We ran RPBE//r2SCAN+rVV10 on the reaction O-H* + Co(acac)3 → O-Co(acac)2* + Hacac (first ligand exchange) on α-cristobalite SiO2(101) with single silanols (one OH per surface Si) at 4.9 per nm² (1.63 nm² cell) (remark: r2SCAN+rVV10 missed its lab check on barriers; a structure isn't fully relaxed; its electronic state is in doubt; the saddle may be that of another motion) and found that its activation energy from the adsorbed state is 1.31 eV, its ΔETS with reactants at infinite separation as reference is 1.64 eV and its reverse activation energy from the adsorbed products is 0.58 eV.